Computed values

Formula & Symmetry & System & Functional & Remark & Surface energy [J/m2] & expt. \\
\hline
AuTlGeTe$_3$ & Cmcm & (131) face & r2SCAN meta-GGA & perhaps lowered by a distortion & 0.14 & - \\
zirconium & R-3m & (11-26) face & r2SCAN+D4 & - & 1.85 & Zr (α (hcp), P63/mmc): mean surface energy 1.9 J/m² \\
GaNaGeAs$_2$ & R3m & (01-12) face & r2SCAN+rVV10 & - & 0.63 & - \\
strontium rhenium carbide Sr$_2$ReC$_2$ & Pnma & (010) face & GGA-PBEsol & - & 1.01 & - \\
BeZnSiO$_4$ & R3 & (10-11) face & r2SCAN meta-GGA & - & 1.33 & - \\
Pb4Sn2TaSbO13 & P21 & (011) surface & r2SCAN meta-GGA & may be polar & 1.02 & - \\
scandium aluminum germanide Sc$_3$Al$_8$Ge & C2/m & (22-1) face & r2SCAN meta-GGA & - & 1.11 & - \\
α-ZrBa$_2$F$_8$ & - & (100) face & r2SCAN+rVV10 & - & 0.55 & - \\
Ta$_3$Cu intermetallic & Pm-3n & (210) face & r2SCAN meta-GGA & - & 2.57 & - \\
strontium hafnium selenide Sr$_2$HfSe$_4$ & Pbam & (121) face & r2SCAN+rVV10 & - & 0.67 & - \\
scandium tungsten boride ScWB$_4$ & P2/m & (211) face & r2SCAN meta-GGA & - & 2.36 & - \\
lead rhodium selenide Pb$_3$Rh$_2$Se$_3$ & R-3 & (11-20) face & r2SCAN+rVV10 & - & 0.68 & - \\
palladium tin sulfide PdSnS$_4$ & R-3m & (10-11) face & r2SCAN+rVV10 & - & 0.78 & - \\
cesium rubidium chromium telluride Cs$_2$Rb$_8$Cr$_{11}$Te$_{16}$ & P1 & (010) face & r2SCAN meta-GGA & - & 0.12 & - \\
cobalt telluride CoTe$_3$ & Pnnm & (100) face, no spin & r2SCAN+rVV10 & - & 0.56 & - \\
ZnGaAlGeN4 & Pc & (110) surface & r2SCAN meta-GGA & - & 1.86 & - \\